crystal, space group, system, functional, remark, result
HfAu2Al (10-10) surface, No. 194, slab thickness = 7.6 Å, r2SCAN+SOC, doubtful: it includes the strain energy of another functional's geometry, surface energy 1.76 J/m2
PdNiIn3, P-3m1, -, r2SCAN, -, volume 18.8 Å³/atom
Fe3Ge, Fm-3m, "Mn substituting for Ge, 1 in 8", PBEsol+DMFT, -, largest lasting moment of a d shell in the paramagnet 3.087 μB; largest instantaneous moment of a d shell 3.361 μB
Cd3Zn2SeTe4, No. 44, -, MS0, doubtful: it includes the strain energy of another functional's geometry, formation energy -0.47 eV/atom
MnCl4, No. 13, -, mBEEF, -, largest spin moment on one atom 2.907 μB
SnSb4Se7, No. 164, "Br_Se defect (site 4 of 4), substitution level 1/28", r2SCAN+rVV10, -, lattice constant a 4.074 Å; lattice constant c 22.82 Å; mean distance from the doped site to its 6 nearest neighbours 3.108 Å; change in volume per atom 1.207 %
Zr3Rh2PdAlIn2, No. 38, -, r2SCAN+rVV10, doubtful: it includes the strain energy of another functional's geometry, formation energy -0.81 eV/atom
ZrNi3Zn2, No. 164, -, r2SCAN, -, density of states within about 0.4 eV of the Fermi level 0.618 states/eV per atom
MgCu2 (10-10) surface, No. 194, slab thickness = 8.5 Å, HSE06, doubtful: it includes the strain energy of another functional's geometry, surface energy 1.18 J/m2
SrNbO3, No. 167, "V_Sr⁰ defect, periodic cell with 40 atoms", PBEsol+DMFT, -, largest lasting moment of a d shell in the paramagnet 0.130 μB; largest instantaneous moment of a d shell 1.457 μB
IrB2 (100) surface, No. 59, slab thickness = 7.8 Å, MS-PBEl, -, density of states within about 0.2 eV of the Fermi level 0.212 states/eV per atom
YTaN2O, No. 26, -, PBEsol, doubtful, electron effective mass 1.02 m_e
ullmannite NiSbS (001) surface, -, slab thickness = 5.9 Å, r2SCAN, -, work function 4.68 eV
BaHCl2, No. 10, -, PET-MAD-S 1.6 (machine-learned potential), -, elastic Debye temperature 220.8 K
TaV2Ga, No. 123, "Sn_Ga defect, 25% Sn doping", PBEsol+DMFT, -, largest lasting moment of a d shell in the paramagnet 0.276 μB; largest instantaneous moment of a d shell 1.931 μB
wurtzite ZnSe, -, "W_Zn defect, substitution level 1/18", LDA, doubtful: it includes the strain energy of another functional's geometry, substitution energy 5.50 eV
K2CuVS4, No. 70, "P_S defect, substitution level 1/16", PBEsol, -, net spin moment of the cell 1 μB; largest spin moment on one atom 0.254 μB
Mo3VSe6Te2, No. 8, "Al_Mo defect (next to 6 Se), substitution level 1/6", rVV10, doubtful: it relaxed to a cell whose proportions differ from the given one's by over 8%, density of states within about 0.4 eV of the Fermi level 0.566 states/eV per atom; spin polarisation near the Fermi level 7.03 %; net spin moment of the cell 1.727 μB; largest spin moment on one atom 0.615 μB
Cu2HgSiS2Se2, Fmm2, "(110) surface, 5.6 Å film", r2SCAN, -, theoretical band gap 1.10 eV
RhCo5Pt2, No. 139, "Rh_Co⁰ defect (next to 8 Co and 4 Pt), periodic cell with 32 atoms", r2SCAN+rVV10, -, density of states within about 0.4 eV of the Fermi level 0.867 states/eV per atom; spin polarisation near the Fermi level -65.73 %; net spin moment of the cell 46.94 μB; largest spin moment on one atom 2.183 μB
Rh3In (100) surface, No. 139, slab thickness = 7.9 Å, HSE06, -, theoretical band gap 0.00 eV
wolframite-type ScTaO4, No. 13, "Ir_Ta defect, 25% Ir doping", r2SCAN, -, net spin moment of the cell 2 μB
CaPS3, No. 148, "freestanding sheet, 1 monolayer", HSE06+D3, -, electron affinity 3.55 eV
Sn2GeSi3N8, No. 8, "C_N defect (site 1 of 6), substitution level 1/16", r2SCAN+rVV10, -, net spin moment of the cell 1 μB; largest spin moment on one atom 0.295 μB
BaO, No. 194, -, HSE06, -, volume 24.7 Å³/atom
KCaSbI6 (11-20) surface, No. 149, slab thickness = 7.8 Å, PBEsol, -, theoretical smallest direct gap 2.294 eV
LaIr2Zn2B, P4/mmm, "Ba substituting for La, 1 in 4", r2SCAN, -, density of states within about 0.4 eV of the Fermi level 0.298 states/eV per atom
NiGeO3, R-3, "(11-20) surface, 7.4 Å film", HSE06, -, electron affinity 4.46 eV
Co2Ga2Sn, No. 164, -, HISS, -, density of states within about 0.4 eV of the Fermi level 0.461 states/eV per atom
VNiGe (010) surface, No. 62, slab thickness = 3.6 Å, HSEsol, -, theoretical band gap 0.00 eV
NbV4Fe5, No. 123, -, PBEsol, -, formation energy -0.18 eV/atom
NbRhPtPd, No. 119, "Ir_Rh defect, 20% Ir doping", v2-sregTM, -, density of states within about 0.4 eV of the Fermi level 0.677 states/eV per atom